r2SCAN on HSE06 geometries gives a pair made of Si replacing Hf and C replacing O (Si(Hf)–C(O)) in monoclinic HfO2 (charge +1, spin 1/2, on the O site with 4 Hf at a mean 2.20 Å, about C1 symmetry, nucleus: O with 1 C at 1.44 Å and 3 Hf at 2.12 to 2.37 Å, 1.44 Å from the atom with the most spin) (remark: this charge is never the stable one) an eQV_zz/h at the ¹⁷O nucleus of -7.33 MHz and a Voronoi spin population of the atom of 0.109 electrons. r2SCAN on HSE06 geometries gives the Ir interstitial (Ir(i)) in alpha-quartz SiO2 (charge +1, spin 1, about C2 symmetry, nucleus: O with 2 Si at 1.61 Å, 3.45 Å from the atom with the most spin, mean of 2 alike) an eQV_zz/h at the ¹⁷O nucleus of -5.17 MHz and a Voronoi spin population of the atom of 0.009 electrons. r2SCAN on HSE06 geometries predicts that a missing O atom (v(O)) in hafnon (HfSiO4) (charge -1, spin 1/2, about Cs symmetry, nucleus: O with 1 Si at 1.69 Å and 2 Hf at 2.09 to 2.23 Å, 3.94 Å from the atom with the most spin, mean of 2 alike) (remark: this charge is never the stable one; the sign means little, as η is near 1) has an eQV_zz/h at the ¹⁷O nucleus of 2.61 MHz. r2SCAN on HSE06 geometries predicts that Co replacing Zn (Co(Zn)) in B4 ZnO (charge +1, spin 2, about Cs symmetry, nucleus: O with 4 Zn at 1.95 to 1.98 Å, 4.96 Å from the atom with the most spin, mean of 3 alike) has an eQV_zz/h at the ¹⁷O nucleus of -0.41 MHz and a Voronoi spin population of the atom of 0.006 electrons. r2SCAN on HSE06 geometries gives Zn replacing In (Zn(In)) in bixbyite In2O3 (space group Ia-3, no. 206) (charge 0, spin 1/2, on the In site with 6 O at a mean 2.19 Å, about C2 symmetry, nucleus: O with 4 In at 2.18 to 2.26 Å, 2.92 Å from the atom with the most spin, mean of 2 alike) (remark: a lower, rearranged state exists) an eQV_zz/h at the ¹⁷O nucleus of 2.04 MHz and a Voronoi spin population of the atom of 0.030 electrons. HSE06 hybrid DFT predicts that Si replacing Al (Si(Al)) in corundum (Al2O3) (charge 0, spin 1/2, about C3 symmetry, nucleus: O with 1 Si at 1.73 Å and 3 Al at 1.88 to 2.10 Å, 1.73 Å from the atom with the most spin, mean of 3 alike) (remark: this charge is never the stable one; the sign means little, as η is near 1) has an eQV_zz/h at the ¹⁷O nucleus of -3.00 MHz and a nuclear quadrupole coupling asymmetry η of 0.91. r2SCAN on HSE06 geometries predicts that a pair made of a missing Zn atom and Al replacing Zn (v(Zn)–Al(Zn)) in InGaZnO4 (space group P2/m, no. 10) (Ga and Zn ordered in rows, charge 0, spin 1/2, about C1 symmetry, nucleus: O with 3 In at 2.10 Å, 3.1 Å from the atom with the most spin) (remark: this charge is never the stable one) has an eQV_zz/h at the ¹⁷O nucleus of 2.70 MHz and a Voronoi spin population of the atom of 0.069 electrons. HSE06 hybrid DFT gives interstitial N in HfZrO4 (space group Pc) (polar orthorhombic phase, Hf and Zr in alternate (001) planes, charge -2, spin 1/2, about C1 symmetry, nucleus: O with 1 N at 2.05 Å, 3 Zr at 2.12 to 2.75 Å and 1 Hf at 2.14 Å, part of the defect, 2.05 Å from the atom with the most spin) (remark: this charge is never the stable one; the sign means little, as η is near 1) an eQV_zz/h at the ¹⁷O nucleus of -2.82 MHz and a nuclear quadrupole coupling asymmetry η of 0.98. r2SCAN on HSE06 geometries predicts that interstitial Zr in monoclinic ZrO2 (space group P21/c) (charge -1, spin 1/2, about C1 symmetry, nucleus: O with 5 Zr at 2.12 to 2.34 Å, 4.71 Å from the atom with the most spin) has an eQV_zz/h at the ¹⁷O nucleus of 1.39 MHz and a Voronoi spin population of the atom of 0.007 electrons. PBEsol on HSE06 geometries predicts that Cu on Ti's site in anatase TiO2 (space group I41/amd) (charge 0, spin 3/2, about C2v symmetry, nucleus: O with 2 Ti at 1.92 Å and 1 Cu at 1.97 Å, 1.97 Å from the atom with the most spin) (remark: a lower, rearranged state exists; the sign means little, as η is near 1) has an eQV_zz/h at the ¹⁷O nucleus of -3.18 MHz. r2SCAN on HSE06 geometries predicts that a pair made of the O interstitial and a Si antisite on the N site (O(i)–Si(N)) in beta-Si3N4 (space group P63/m, no. 176) (charge 0, spin 1/2, on the N site with 3 Si at a mean 1.74 Å, about C1 symmetry, nucleus: O with 2 Si at 1.63 to 1.65 Å, part of the defect, 2.8 Å from the atom with the most spin) (remark: this charge is never the stable one) has an eQV_zz/h at the ¹⁷O nucleus of -5.33 MHz and a Voronoi spin population of the atom of 0.046 electrons. r2SCAN on HSE06 geometries gives the O self-interstitial (O(i)) in A-La2O3 (charge +1, spin 1/2, about Ci symmetry, nucleus: O with 1 O at 1.32 Å and 3 La at 2.55 to 2.60 Å, part of the defect and with the most spin, mean of 2 alike) (remark: this charge is never the stable one; the sign means little, as η is near 1) an eQV_zz/h at the ¹⁷O nucleus of 13.7 MHz. DD-PBE0 on HSE06 geometries predicts that Mn replacing Ga (Mn(Ga)) in monoclinic Ga2O3 (charge +1, spin 3/2, on the Ga site with 6 O at a mean 2.00 Å, about Cs symmetry, nucleus: O with 3 Ga at 1.89 to 2.13 Å and 1 Mn at 1.92 Å, 1.92 Å from the atom with the most spin) (remark: the sign means little, as η is near 1) has an eQV_zz/h at the ¹⁷O nucleus of 2.92 MHz. r2SCAN on HSE06 geometries gives an oxygen–magnesium divacancy (v(O)–v(Mg)) in rock-salt MgO (charge +1, spin 1/2, about C4v symmetry, nucleus: O with 5 Mg at 2.02 to 2.06 Å, 3.07 Å from the atom with the most spin, mean of 4 alike) an eQV_zz/h at the ¹⁷O nucleus of -0.87 MHz and a Voronoi spin population of the atom of 0.036 electrons. r2SCAN on HSE06 geometries gives a missing O atom (v(O)) in rutile GeO2 (charge +1, spin 1/2, about C2v symmetry, nucleus: O with 3 Ge at 1.86 to 1.95 Å, 1.86 Å from the atom with the most spin) (remark: this charge is never the stable one) an eQV_zz/h at the ¹⁷O nucleus of 8.95 MHz and a Voronoi spin population of the atom of 0.097 electrons.